## trigonal CoNiV2Sb4 [P-31m, No. 162]
PET-OMat-S (machine-learned potential) results
formation energy: -0.06 eV/atom

## hexagonal PuMn2 [P63/mmc, No. 194]
TASK results
remark: doubtful: the cells may be in different spin or electronic states, so their differences needn't come from the stated change
density of states within about 0.4 eV of the Fermi level: 1.752 states/eV per atom
spin polarisation near the Fermi level: 49.13 %
largest spin moment on one atom: 5.119 μB

## tetragonal Mn2PtPdNi2 [P4/mmm, No. 123]
DFT (r2SCAN) results
volume: 13.4 Å³/atom

## rhombohedral Ti7In4 [R-3m, No. 166], ε_[0001] = +1%, uniaxial
DFT-PBEsol results
density of states within about 0.4 eV of the Fermi level: 1.335 states/eV per atom
spin polarisation near the Fermi level: -3.25 %
energy relative to the unstrained cell: 0.793 meV/atom
uniaxial stress, positive in tension: 1.852 GPa

## tetragonal AgNaAl2Te4 [I-4, No. 82]
DFT (r2SCAN) results
volume: 32.4 Å³/atom

## alpha-V2O5 [Pmmn, No. 59], sheared by +4.5% between the [001] and [010] axes
DFT-PBEsol results
hole mass (harmonic mean over directions): 2.947 m_e
energy relative to the unstrained cell: 2.657 meV/atom
shear stress: 1.492 GPa

## rhombohedral LuSiO [R-3m, No. 166], sheared by +1.12% between the [11-20] and [1-100] axes
DFT-PBEsol results
remark: doubtful
electron effective mass: 0.27 m_e

## monoclinic BaAu2As2 [P21/m, No. 11]
DFT (r2SCAN) results
volume: 23.2 Å³/atom

## hexagonal Fe2Zn3Ge [P63/mmc, No. 194]
SevenNet-l3i5 (machine-learned potential) results
lowest optical phonon at the zone centre (negative if imaginary): -45.06 cm⁻¹

## Rh2O3(II)-type Fe2O3 [Pbcn, No. 60]
hybrid DFT (HSE06) results
computed band gap: 2.18 eV
lab value: Fe2O3 (α): band gap = 2.2 eV (300 K, indirect)

## tetragonal Cu2CdSe4 [I41/a, No. 88]
SevenNet-l3i5 (machine-learned potential) results
remark: doubtful: it relaxed to a cell whose proportions differ from the given one's by over 8%
volume: 22.0 Å³/atom

## monoclinic LuCoGaO4 [Cm, No. 8], at 6 GPa
DFT (r2SCAN) results
magnetic moment: 0.00 μB/atom

## monoclinic BaP3 [P21/c, No. 14]
revTPSS results
median energy of the optical transitions: 3.941 eV

## Ruddlesden–Popper Sr4Cr3O10, (001)-plane biaxial strain: +1.6%, cell clamped out of plane
CHGNet 0.3.0 (machine-learned potential) results
remark: not the ground state
energy relative to the unstrained cell: 4.189 meV/atom
mean in-plane stress, positive in tension: 3.269 GPa

## tetragonal HfPd2Cu [P4/mmm, No. 123]
hybrid DFT (HSE06) results
computed band gap: 0.00 eV

## tetragonal Rb3AlF6 [I4/mmm, No. 139], using the Cs3AlF6 cell parameters
hybrid DFT (HSE06) results
mean distance to the nearest neighbour: 2.164 Å
mean distance from the Rb site to its first shell of neighbours: 2.896 Å